Computed values

Calculations on SnZn₂SiP₄ (#82) with hybrid DFT (HSE06) yield a calculated minimum direct band gap of 2.17 eV.